First-principles data

ScMn<sub>6</sub>Sn<sub>4</sub>Ge<sub>2</sub> (space group #191) was studied in r2SCAN (remark: metallic, and in good metals electrons carry most of the heat), where its Pugh ratio (K/G) equals 1.26, its P-wave velocity V<sub>P</sub> equals 4.50 km s⁻¹, its transverse elastic wave velocity v<sub>t</sub> equals 2.79 km s⁻¹, its mean sound velocity v<sub>m</sub> equals 3.08 km s⁻¹, its Debye temperature T<sub>D</sub> equals 354 K and its minimum lattice thermal conductivity equals 0.84 W/mK.

Within r2SCAN+rVV10, Ag<sub>2</sub>InSbS<sub>4</sub> (space group #31) is found to have a Pugh ratio (K/G) of 3.14, a P-wave velocity V<sub>P</sub> of 3.54 km s⁻¹, a transverse elastic wave velocity v<sub>t</sub> of 1.67 km s⁻¹, a mean sound velocity v<sub>m</sub> of 1.88 km s⁻¹, a Debye temperature T<sub>D</sub> of 195 K and a minimum lattice thermal conductivity of 0.46 W/mK.

Within r2SCAN, La<sub>3</sub>Mg<sub>7</sub>Rh<sub>4</sub> (space group #12) (remark: metallic, and in good metals electrons carry most of the heat) is found to have a Pugh ratio (K/G) of 2.85, a P-wave velocity V<sub>P</sub> of 4.23 km s⁻¹, a transverse elastic wave velocity v<sub>t</sub> of 2.07 km s⁻¹, a mean sound velocity v<sub>m</sub> of 2.32 km s⁻¹, a Debye temperature T<sub>D</sub> of 248 K and a minimum lattice thermal conductivity of 0.60 W/mK.

Within r2SCAN+U, Ni<sub>2</sub>Sc<sub>2</sub>O<sub>7</sub> (space group #227) is found to have a Pugh ratio (K/G) of 1.67, a P-wave velocity V<sub>P</sub> of 9.12 km s⁻¹, a transverse elastic wave velocity v<sub>t</sub> of 5.26 km s⁻¹, a mean sound velocity v<sub>m</sub> of 5.84 km s⁻¹, a Debye temperature T<sub>D</sub> of 818 K and a minimum lattice thermal conductivity of 2.4 W/mK.

NpPt (space group Cmcm) was studied in r2SCAN (remark: metallic, and in good metals electrons carry most of the heat), where its Pugh ratio (K/G) equals 3.59, its P-wave velocity V<sub>P</sub> equals 3.06 km s⁻¹, its transverse elastic wave velocity v<sub>t</sub> equals 1.38 km s⁻¹, its mean sound velocity v<sub>m</sub> equals 1.56 km s⁻¹, its Debye temperature T<sub>D</sub> equals 162 K and its minimum lattice thermal conductivity equals 0.40 W/mK.

Within r2SCAN, SnNb(PO<sub>4</sub>)<sub>2</sub> (space group #12) is found to have a Pugh ratio (K/G) of 1.94, a P-wave velocity V<sub>P</sub> of 5.38 km s⁻¹, a transverse elastic wave velocity v<sub>t</sub> of 2.97 km s⁻¹, a mean sound velocity v<sub>m</sub> of 3.31 km s⁻¹, a Debye temperature T<sub>D</sub> of 412 K and a minimum lattice thermal conductivity of 1.1 W/mK.

Within r2SCAN+rVV10, C<sub>12</sub>H<sub>10</sub>CoN<sub>4</sub>O<sub>6</sub>V<sub>2</sub> (space group #2) is found to have a Pugh ratio (K/G) of 1.98, a P-wave velocity V<sub>P</sub> of 4.50 km s⁻¹, a transverse elastic wave velocity v<sub>t</sub> of 2.47 km s⁻¹, a mean sound velocity v<sub>m</sub> of 2.75 km s⁻¹, a Debye temperature T<sub>D</sub> of 378 K and a minimum lattice thermal conductivity of 1.1 W/mK.

Within r2SCAN+rVV10, YAuTe<sub>2</sub> (space group #38) (remark: metallic, and in good metals electrons carry most of the heat) is found to have a Pugh ratio (K/G) of 1.98, a P-wave velocity V<sub>P</sub> of 3.56 km s⁻¹, a transverse elastic wave velocity v<sub>t</sub> of 1.95 km s⁻¹, a mean sound velocity v<sub>m</sub> of 2.18 km s⁻¹, a Debye temperature T<sub>D</sub> of 216 K and a minimum lattice thermal conductivity of 0.46 W/mK.